Simulation summary

Q: What does r²SCAN+D3(BJ) give for an O-on-S substitution (OS) in InSbS in C2/m, No. 12 (on 1 of 12 sublattice sites)?
A: The lattice constant a is 12.24 Å, the lattice constant b is 3.965 Å, the lattice constant c is 7.858 Å, the mean distance from the doped site to its 3 nearest neighbours is 2.133 Å and the change in volume per atom is -0.895 %.